{"formula": "magnesium orthogermanate", "sg": "Fd3̄m", "case": "uniaxial [001] strain of +3%, laterally clamped", "xc": "PET-OMAD-S (machine-learned potential)", "energy difference ΔE with respect to the unstrained lattice [meV atom⁻¹]": 7.469, "uniaxial stress (tension positive) [GPa]": 7.516}
{"formula": "TaTi₂", "sg": "Cmcm", "xc": "GGA-PBEsol", "remark": "without LO-TO splitting", "ω_max(Γ) [1/cm]": 251}
{"formula": "MnScRbCl₆", "sg": "P312", "xc": "revPBE0", "max. atomic spin moment ms [Bohr magnetons]": 4.658}
{"formula": "SnHfSe₂Te₂", "sg": "C2/m", "xc": "MS0", "mean atomic volume [A^3/atom]": 28.7}
{"formula": "NbLa₂KO₆", "sg": "C2/m", "case": "+3% biaxial strain parallel to (010), zero out-of-plane strain", "xc": "PET-OMat-S (machine-learned potential)", "remark": "without LO-TO splitting", "ω_max(Γ) [1/cm]": 745}
{"formula": "Sn2F3Br", "sg": "Cmcm", "xc": "r²SCAN", "ρ [g cm⁻³]": 4.798, "average nearest-neighbor distance [Å]": 2.356, "unit cell dimension a [Å]": 4.225, "b [Å]": 13.88, "unit-cell parameter c [Å]": 8.834, "⟨dNN⟩ (Br site, 15-fold coordination) [Å]": 3.638}
{"formula": "TlZr₂", "sg": "I4/mmm", "xc": "r²SCAN", "E_f [eV per atom]": -0.14}
{"formula": "KRbCsAt₃", "sg": "C2/m", "xc": "r²SCAN", "direction-averaged hole mass mh (harmonic mean) [m0]": 1.039, "ΔH_mix relative to CsK₂At₃ (P3̄m1) and CsRb₂At₃ (P3̄m1) [meV atom⁻¹]": 1.948}